First-principles data

amorphous InGaZnO4 (cooled at 3 K/ps), In atom (bonded to 5 O; 2.62 Å from the defect) at interstitial H (charge -1; as a hydroxyl; nearest metals Ga at 2.5 Å, Zn at 2.5 Å, In at 2.6 Å, In at 2.6 Å and Zn at 3.3 Å) by r2SCAN (remark: not checked against measurements; a learned potential made the glass; it may ionize in a larger cell; metals trap two of the electrons, and in HSE06 such forms are almost never as stable as charge +1; without the cell's charged background, about 0.2 eV higher per unit of positive charge; with the core hole its sign may differ) => ΔE_B(In 1s, initial state) with respect to the pristine-film In average 0.44 eV, In 1s binding energy shift in the initial-state approximation, relative to the same atom without the defect 0.12 eV